First-principles data

| crystal | space group | case | functional | remark | result |
|---|---|---|---|---|---|
| Hf0.5Zr0.5O2:Sm (Pca2₁, 6.25% cation-site substitution, 1.56% of O sites vacant for charge balance) | - | stress-free, one quasi-random Hf15Zr15Sm2O63 cell, uniform polarization reversal with oxygen crossing the cation planes, through Pbcm | DFT-r2SCAN | not checked against measurements | switching barrier 151.0 meV per formula unit; energy of the reversed state relative to the start, with the dopants left in place 4.6 meV per formula unit; spontaneous polarization (half the charge switched along c) 67.3 μC/cm² |
| initially bare Si(100), with buckled dimers (p(2×2)), after adsorbing 16.9 F per nm² | - | removal of one surface atom as SiF2(g), 1.18 nm² cell | RPBE//r2SCAN+rVV10 | not checked against measurements; a rebuilt layer, which a real surface needn't reach; an upper bound | removal energy (at the easiest site found, with any ligands taken from the surface) 0.47 eV |
| TiO2 in the rutile structure with Ge occupying 1 of the Ti sites in 8 formula units | - | (101) film clamped to the lattice of SnO2, space group P1, the ideal rutile cell's axes, single domain at 0 K and fixed strain | DFT-PBEsol | the same calculation in r2SCAN+rVV10 missed its lab check; the cell is polar, so this may be a frozen ferroelectric's response; undoped rutile TiO2 comes out much too soft | permittivity between fields of ±1 MV/cm (normal to the film) 67.5; polarization induced by 1 MV/cm (normal to the film, in the stiffer sense) 5.82 μC/cm²; energy density stored at 1 MV/cm (normal to the film, in the stiffer sense) 2.89 J/cm³ |
| amorphous Ga-Zn-O with Ga:Zn = 1:5 | - | Zn atom (neighbours O at 1.93, 1.96, 2.00 and 2.03 Å; nearest metal Zn at 2.91 Å; 5.93 Å from the defect) at an O vacancy holding one H (charge 0; as H on metal; the missing O was bonded to 1 Ga and 2 Zn; nearest metals Ga at 1.6 Å, Zn at 2.1 Å, Zn at 2.9 Å, Zn at 3.1 Å and Zn at 3.5 Å) | DFT-r2SCAN | a learned potential made the glass; this form is never the stable one in HSE06 | net s spin on the atom (in its PAW sphere) 0.002 electrons; net p spin on the atom (in its PAW sphere) 0.001 electrons; net d spin on the atom (in its PAW sphere) 0.001 electrons |
| a rearranged form of α-cristobalite SiO2(101) with NH2, after replacing 3.7 NH2 per nm² by Cl | - | 1.63 nm² cell | r2SCAN+rVV10 | the surface is metastable, as it has a lower form | mean Bader charge (added Cl bonded to 1 Si) -0.79 e; mean Cl-Si bond length (added Cl bonded to 1 Si) 2.029 Å |
| dissociation of adsorbed SiH2Cl2 into adsorbed SiHCl2 and an adsorbed H atom on Si-terminated MnP-type RhSi(011) (axes b < a < c) | - | - | rev-vdW-DF2 | not checked against measurements | reaction energy (each species adsorbed separately) -1.27 eV |
| Cu substituting for Co at the Σ5 (310)[001] symmetric tilt grain boundary in fluorite CoSi2 | - | 1.12 solute atoms per nm² | PBEsol + Landauer transport | the same calculation in r2SCAN missed its lab check on pure metals' clean boundaries; a lower structure may exist; may not be converged | specific resistance added to the clean boundary's 0.030 fΩ m²; specific resistance 2.26 fΩ m²; mean electron reflection probability 64.6 %; Landauer conductance per area 0.2860 ×10¹⁵ S/m² |
| sellaite (magnesium fluoride) | - | phosphorus substituting for magnesium (PMg) | DFT-HSE06 | the host's gap may be too narrow | transition level above valence band (+3/+1) 3.78 eV; transition level below conduction band (+3/+1) 5.69 eV; transition level above valence band (+1/0) 6.38 eV; transition level below conduction band (+1/0) 3.08 eV; transition level above valence band (0/-1) 7.37 eV; transition level below conduction band (0/-1) 2.10 eV |
| Pt | Fm-3m | Ge on Pt's site at the top of the slip by 1/6[11-2] on (111) | DFT-r2SCAN | - | Bader charge of Ge (on the site nearest the fault plane) 0.81 e; distance from Ge to its nearest atom (on the site nearest the fault plane) 2.7 Å; Bader charge of Ge (far from the fault) 0.83 e; distance from Ge to its nearest atom (far from the fault) 2.75 Å; relaxation volume (far from the fault) -0.7 Å³ |
| bare α-Al2O3(0001) | - | ordered monolayer of the amine C18H39N (R-NH2 → RNH2*, R = octadecyl), 5.11 molecules per nm², 1 per cell | rev-vdW-DF2 | not checked against measurements | reaction energy per molecule (from the uncoated surface and the gas, negative if favourable) -2.79 eV; reaction energy per area (from the uncoated surface and the gas, negative if favourable) -14.3 eV/nm² |
| the reaction cyclo[C(CH2CH3)CH2CH2CH2CH2CH]* → cyclo[C(CH2CH3)CH2CH2CH2CHCH]* + H* on Mo(321) | - | - | optB88-vdW//rev-vdW-DF2 | not checked against measurements | reaction energy (each species adsorbed separately) -0.80 eV |
| monoclinic HfO2(-111) hydroxylated to 2.3 bridged and 2.3 terminal OH groups/nm² | - | surface Hf atom (bonded to 7 O; 1.8 Å below the adsorbate-free surface's top heavy atom) beside reacted EtCOOH (split into C3H5O2 (on Hf) and H (on O)), coverage 0.76 per nm² | PBEsol ΔSCF on r2SCAN+rVV10 geometries | its lab check passed, but had no case like this; other products may be lower; less sure for a transition metal in a compound | core-level Hf 4f7/2 binding-energy shift (relative to the substrate's own line) 0.15 eV |
| gas-phase reaction CH3CH2I → C2H4 + HI | - | - | ωB97M(2)//PBE0-D3(BJ) | the same calculation in ωB97M-V missed its lab check on main-group barriers | activation enthalpy at 298 K (one step) 230.9 kJ/mol |
| cubic diamond (carbon) | - | aluminum on a lattice site (AlC), charge 0, spin 1/2, about C3v symmetry, nucleus: C with 4 C at 1.50 to 1.56 Å, 1.5 Å from the atom with the most spin, mean of 3 alike | DFT-HSE06 | - | principal ¹³C hyperfine value (smallest in size) -4.69 MHz; principal ¹³C hyperfine value (middle in size) -14.2 MHz; principal ¹³C hyperfine value (largest in size) -15.4 MHz; core-polarization part of the isotropic ¹³C hyperfine coupling -1.87 MHz |
| gaseous TaF5(py) | - | name: pentafluoro(pyridine)tantalum | ωB97M-V without VV10//ωB97X-D3(BJ) | - | dipole moment 7.42 D |
| TiO2 (anatase, (101) surface, no adsorbates) | - | ordered monolayer of the phosphonic acid C11H25O4P (R-PO(OH)2 → RPO3H* + H*, R = 11-hydroxyundecyl, H* on a surface anion), 3.45 molecules per nm², 2 per cell | rev-vdW-DF2 | this kind of calculation missed its lab check; such changes were mostly too negative | change in work function on coating (the step in the vacuum level, with no band bending) -1.66 eV |
| zinc-blende CdS | F-43m | Sb on Cd's site, with the pure elements as reservoirs | DFT-HSE06 | not checked against measurements | formation energy with Fermi level in mid gap 1.89 eV; most stable charge with Fermi level in mid gap 1 e; formation energy with Fermi level at valence band top (charge +3) -0.03 eV; formation energy with Fermi level at valence band top (charge +2) 0.34 eV; formation energy with Fermi level at valence band top (charge +1) 0.84 eV |
| hcp metallic lead | P63/mmc | - | TASK | not checked against measurements; the lattice has imaginary phonons at 295 K in one or more functionals | product ρλ of resistivity and mean free path (constant mean free path, along a) 9.10 ×10⁻¹⁶ Ω m²; product ρλ of resistivity and mean free path (constant mean free path, along c) 7.93 ×10⁻¹⁶ Ω m²; product ρλ of resistivity and mean free path (constant mean free path, averaged over directions) 8.68 ×10⁻¹⁶ Ω m² |
| unsupported (110) nanosheet comprising 8 cationic layers of orthorhombic Pca21-Hf0.5Zr0.5O2 | - | polar axis c, Hf and Zr in alternate planes, with 3 × (O added as a peroxide) on each face per 37 Å² cell | r2SCAN+rVV10 | not checked against measurements; the k-mesh can miss a band edge | electron affinity (from the bulk band edge, face with the higher vacuum level) 4.57 eV; electron affinity (from the bulk band edge, face with the lower vacuum level) 4.15 eV |
| Pt2In3 | P-3m1 | r2SCAN structure | LAK + Boltzmann transport with a constant relaxation time | the same calculation in r2SCAN missed its lab check on Hall coefficients for a constant mean free path | ordinary weak-field Hall coefficient at 295 K (negative if electron-like) (field along a) 5.25 ×10⁻¹⁰ m³/C; ordinary weak-field Hall coefficient at 295 K (negative if electron-like) (field along c) 5.45 ×10⁻¹⁰ m³/C; ordinary weak-field Hall coefficient at 295 K (negative if electron-like) (averaged over directions) 5.32 ×10⁻¹⁰ m³/C |
| β-silicon nitride | - | carbon–phosphorus complex (CN–PSi), charge +1, spin 1/2, on the N site with 3 Si at a mean 1.73 Å, about Cs symmetry, nucleus: C with 1 P at 1.74 Å and 2 Si at 1.84 to 1.85 Å, part of the defect and with the most spin | DFT-HSE06 | - | principal ¹³C hyperfine value (smallest in size) 1.61 MHz; principal ¹³C hyperfine value (middle in size) 1.75 MHz; principal ¹³C hyperfine value (largest in size) 198 MHz; core-polarization part of the isotropic ¹³C hyperfine coupling -75.4 MHz |
| unsupported c-ZrO2(111) film (P-43m, 5 cation layers) | - | with 2 H2O taken up on each face per 45 Å² cell | one-shot HSE06 on r2SCAN+rVV10 orbitals and geometries | not checked against measurements; the film left that phase as it relaxed, and what it became depends on the search; sensitive to the arrangement of H; the k-mesh can miss a band edge | ionisation energy (face with the higher vacuum level) 7.57 eV; ionisation energy (face with the lower vacuum level) 7.33 eV; electron affinity (face with the higher vacuum level) 1.74 eV; electron affinity (face with the lower vacuum level) 1.50 eV; theoretical band gap (counting any surface states) 5.83 eV |
| homonuclear pair of neutral titanium atoms in isolation | - | lowest electronic state found, spin-unrestricted | scalar-relativistic r2SCAN | - | net number of unpaired spins (0.5 Å apart) 0.00; net number of unpaired spins (0.6 Å apart) 0.00; net number of unpaired spins (0.7 Å apart) 0.00; net number of unpaired spins (0.8 Å apart) 0.00; net number of unpaired spins (0.9 Å apart) 2; net number of unpaired spins (1.6 Å apart) 2 |
| gaseous B(SiH3)Cl2⁻ | - | doublet, anion of: dichloro(silyl)borane | ωB97X-D3(BJ) | - | Hirshfeld charge on the B atom -0.19 e; Hirshfeld charge on the silyl ligand -0.29 e; Hirshfeld charge on each Cl atom -0.26 e; Hirshfeld spin population on the B atom 0.57; Hirshfeld spin population on the silyl ligand 0.21; Hirshfeld spin population on each Cl atom 0.11 |